Computed values

According to r²SCAN on HSE06 geometries, the point defect Sb_Zr in baddeleyite (ZrO2) (charge 0, spin 1/2, about C1 symmetry, nucleus: Sb with 6 O at 2.01 to 2.30 Å, part of the defect and with the most spin) (remark: this charge is never the stable one; the isotropic part lacks core polarization; in a test radical the isotropic part was over 25% off the all-electron value) has an isotropic ¹²¹Sb hyperfine coupling constant of 16011 MHz and a ¹²¹Sb dipolar hyperfine coupling T (A∥ = a_iso + 2T) of 74.2 MHz.